We ran HSE06 on the (010) surface of MgY2F8 (C2/m) (10.5 Å film) and found that its calculated smallest direct gap is 8.258 eV.